Cu₅AgNi₂ (Pmm2, no. 25), (110)-oriented surface, 8.3 Å film
functional: DFT-r2SCAN
nearest-neighbor distance averaged over all atoms: 2.479 Å
slab thickness d between the centres of the outermost atoms: 6.728 Å
minimum nearest-neighbour distance: 2.435 Å

MoHfSi₄ (P4/mmm, no. 123), (110)-oriented surface, 9.1 Å film
functional: DFT-r2SCAN
nearest-neighbor distance averaged over all atoms: 2.584 Å
slab thickness d between the centres of the outermost atoms: 6.991 Å
minimum nearest-neighbour distance: 2.501 Å

CuSbTe (Pnma, no. 62), (110)-oriented surface, 8.2 Å film
functional: DFT-PBEsol
nearest-neighbor distance averaged over all atoms: 2.516 Å
slab thickness d between the centres of the outermost atoms: 7.009 Å
minimum nearest-neighbour distance: 2.454 Å

Co₃Fe₅ (I4/mmm, no. 139), (100)-oriented surface, 9.9 Å film
functional: DFT-r2SCAN
nearest-neighbor distance averaged over all atoms: 2.424 Å
slab thickness d between the centres of the outermost atoms: 8.296 Å
minimum nearest-neighbour distance: 2.390 Å

RuW₄Ta₅ (P4/mmm, no. 123), (110)-oriented surface, 4.5 Å film
functional: DFT-r2SCAN
nearest-neighbor distance averaged over all atoms: 2.621 Å
slab thickness d between the centres of the outermost atoms: 2.239 Å
minimum nearest-neighbour distance: 2.557 Å

Al₄AuPd, slab cut parallel to the (101) plane, about 14 Å thick ({111} on the underlying cubic axes), with Sn for the outermost Al
functional: DFT-PBEsol
nearest-neighbor distance averaged over all atoms: 2.561 Å
separation of the outermost nuclei along the surface normal: 12.63 Å
separation between a replacement atom and the closest atom in the rest of the thin film: 2.657 Å

CaPb (P4/mmm), (110) surface, 10.1 Å film
functional: DFT-r2SCAN
nearest-neighbor distance averaged over all atoms: 3.352 Å
slab thickness d between the centres of the outermost atoms: 7.762 Å
minimum nearest-neighbour distance: 3.328 Å

SnAu₂SrSe₄ (I222, no. 23), (100)-oriented surface, 10.2 Å film
functional: DFT-PBEsol
nearest-neighbor distance averaged over all atoms: 2.609 Å
slab thickness d between the centres of the outermost atoms: 9.831 Å
minimum nearest-neighbour distance: 2.478 Å

Zr2VFe3 (P63/mmc), (10-10) surface, 8.7 Å film
functional: DFT-r2SCAN
remark: doubtful
nearest-neighbor distance averaged over all atoms: 2.603 Å
slab thickness d between the centres of the outermost atoms: 7.343 Å
minimum nearest-neighbour distance: 2.425 Å

Hf₅N₄ (I4/m, no. 87), (001)-oriented surface, 9.1 Å film
functional: DFT-r2SCAN
nearest-neighbor distance averaged over all atoms: 2.191 Å
slab thickness d between the centres of the outermost atoms: 6.993 Å
minimum nearest-neighbour distance: 2.164 Å

NbW2Mo8 (C2/m), (100) surface, 5.6 Å film
functional: DFT-r2SCAN
nearest-neighbor distance averaged over all atoms: 2.555 Å
slab thickness d between the centres of the outermost atoms: 4.664 Å
minimum nearest-neighbour distance: 2.532 Å

Cu₂Co (P-6m2, no. 187), (11-20)-oriented surface, 4.9 Å film
functional: DFT-r2SCAN
nearest-neighbor distance averaged over all atoms: 2.385 Å
slab thickness d between the centres of the outermost atoms: 3.626 Å
minimum nearest-neighbour distance: 2.329 Å

Ti2FeIr (P4/mmm), (110) surface, 8.4 Å film
functional: DFT-PBEsol
nearest-neighbor distance averaged over all atoms: 2.489 Å
slab thickness d between the centres of the outermost atoms: 6.506 Å
minimum nearest-neighbour distance: 2.321 Å

NiNbAs (Pnma, no. 62), (001)-oriented surface, 14.4 Å film
functional: DFT-r2SCAN
nearest-neighbor distance averaged over all atoms: 2.444 Å
slab thickness d between the centres of the outermost atoms: 13.09 Å
minimum nearest-neighbour distance: 2.305 Å

Mo₆Nb₅Ta (Immm, no. 71), (001)-oriented surface, 20.3 Å film
functional: DFT-r2SCAN
nearest-neighbor distance averaged over all atoms: 2.760 Å
slab thickness d between the centres of the outermost atoms: 18.12 Å
minimum nearest-neighbour distance: 2.723 Å

Y₂SrS₃ (P-3m1, no. 164), (11-20)-oriented surface, 4.0 Å film
functional: DFT-r2SCAN
nearest-neighbor distance averaged over all atoms: 2.647 Å
slab thickness d between the centres of the outermost atoms: 2.370 Å
minimum nearest-neighbour distance: 2.603 Å

strontium monosulfide, slab cut parallel to the (001) plane, about 15 Å thick, with Pb for the outermost Sr
functional: DFT-PBEsol
nearest-neighbor distance averaged over all atoms: 2.864 Å
separation of the outermost nuclei along the surface normal: 11.74 Å
separation between a replacement atom and the closest atom in the rest of the thin film: 2.824 Å

Cu₃Sr (P6₃/mmc, no. 194), (10-10)-oriented surface, 10.8 Å film
functional: DFT-r2SCAN
nearest-neighbor distance averaged over all atoms: 2.562 Å
slab thickness d between the centres of the outermost atoms: 9.418 Å
minimum nearest-neighbour distance: 2.401 Å

Mg2SeTe (I-42d), (110) surface, 13.1 Å film
functional: DFT-HSE06
nearest-neighbor distance averaged over all atoms: 2.599 Å
slab thickness d between the centres of the outermost atoms: 11.44 Å
minimum nearest-neighbour distance: 2.490 Å

Mo₂V (P2₁/m, no. 11), (001)-oriented surface, 14.9 Å film
functional: DFT-r2SCAN
nearest-neighbor distance averaged over all atoms: 2.534 Å
slab thickness d between the centres of the outermost atoms: 13.33 Å
minimum nearest-neighbour distance: 2.407 Å

zinc fluorotitanate (R-3, no. 148), (11-20)-oriented surface, 13.3 Å film
functional: DFT-PBEsol
nearest-neighbor distance averaged over all atoms: 1.849 Å
slab thickness d between the centres of the outermost atoms: 13.34 Å
minimum nearest-neighbour distance: 1.727 Å

VTiZr₃N₅ (Imm2, no. 44), (010)-oriented surface, 4.4 Å film
functional: DFT-r2SCAN
remark: not the ground state
nearest-neighbor distance averaged over all atoms: 2.125 Å
slab thickness d between the centres of the outermost atoms: 2.735 Å
minimum nearest-neighbour distance: 2.108 Å

Co4PdNi (Amm2), (110) surface, 4.3 Å film
functional: DFT-PBEsol
nearest-neighbor distance averaged over all atoms: 2.339 Å
slab thickness d between the centres of the outermost atoms: 3.154 Å
minimum nearest-neighbour distance: 2.288 Å

Cu₂ThP₂ (P-3m1, no. 164), (11-20)-oriented surface, 4.0 Å film
functional: DFT-HSE06
nearest-neighbor distance averaged over all atoms: 2.395 Å
slab thickness d between the centres of the outermost atoms: 2.061 Å
minimum nearest-neighbour distance: 2.308 Å

CrMo₄W₄ (Fmmm, no. 69), (010)-oriented surface, 9.3 Å film
functional: DFT-r2SCAN
nearest-neighbor distance averaged over all atoms: 2.538 Å
slab thickness d between the centres of the outermost atoms: 7.622 Å
minimum nearest-neighbour distance: 2.321 Å

In₆Pt₄Ba (I-42m, no. 121), (001)-oriented surface, 10.0 Å film
functional: DFT-r2SCAN
nearest-neighbor distance averaged over all atoms: 2.727 Å
slab thickness d between the centres of the outermost atoms: 9.195 Å
minimum nearest-neighbour distance: 2.604 Å

GaNiTa, slab cut parallel to the (110) plane, about 12 Å thick, with Sn for the outermost Ga
functional: DFT-PBEsol
nearest-neighbor distance averaged over all atoms: 2.487 Å
separation of the outermost nuclei along the surface normal: 11.08 Å
separation between a replacement atom and the closest atom in the rest of the thin film: 2.554 Å

barium silicide (C2/m, no. 12), (010)-oriented surface, 6.3 Å film
functional: DFT-PBEsol
nearest-neighbor distance averaged over all atoms: 2.629 Å
slab thickness d between the centres of the outermost atoms: 4.848 Å
minimum nearest-neighbour distance: 2.315 Å

ZnIr₄Nb₃ (P4/mmm, no. 123), (110)-oriented surface, 4.0 Å film
functional: DFT-r2SCAN
nearest-neighbor distance averaged over all atoms: 2.552 Å
slab thickness d between the centres of the outermost atoms: 2.510 Å
minimum nearest-neighbour distance: 2.464 Å

Ga2AsSb (P21), (100) surface, 11.4 Å film
functional: DFT-r2SCAN
nearest-neighbor distance averaged over all atoms: 2.567 Å
slab thickness d between the centres of the outermost atoms: 11.48 Å
minimum nearest-neighbour distance: 2.445 Å

Hf5TaFe4 (P4/mmm), (101) surface, 9.2 Å film
functional: DFT-r2SCAN
nearest-neighbor distance averaged over all atoms: 2.611 Å
slab thickness d between the centres of the outermost atoms: 8.277 Å
minimum nearest-neighbour distance: 2.460 Å

Ba2NiF6, (0001) film, about 9 Å thick (on the ordered crystal's own axes), with Pb for the outermost Ba
functional: DFT-PBEsol
nearest-neighbor distance averaged over all atoms: 2.108 Å
separation of the outermost nuclei along the surface normal: 6.520 Å
separation between a replacement atom and the closest atom in the rest of the thin film: 2.449 Å